Calculated properties

| Formula | System | Theory | Remark | Lower bound on log₁₀(r_Cu(111)/r_SiC) for hydroxylated SiC at 150 °C | Lower bound on log₁₀(r_Cu(111)/r_SiC) for hydroxylated SiC at 250 °C | Lower bound on log₁₀(r_Cu(111)/r_SiC) for hydroxylated SiC at 350 °C | Upper limit of lg of the ratio of uptake rates, Cu(111) over hydroxylated SiC, at 150 °C | Upper limit of lg of the ratio of uptake rates, Cu(111) over hydroxylated SiC, at 250 °C | Upper limit of lg of the ratio of uptake rates, Cu(111) over hydroxylated SiC, at 350 °C |
|---|---|---|---|---|---|---|---|---|---|
| bare Cu(111) versus 4H-SiC(0001), with one OH on each top Si atom | initial uptake of HfCl4 with no inhibitor, precursor at 10 Pa | transition-state theory on optB88-vdW//r2SCAN+rVV10 (no better than guessing on published processes) | r2SCAN+rVV10 missed its lab check on sticking probabilities; first steps on ideal surfaces, not a film's selectivity; the limits are for a further step that takes 1 s or no time; this approach missed its lab check on selectivity | -8.1 | -9.6 | -10.6 | 0.0 | 0.0 | 0.0 |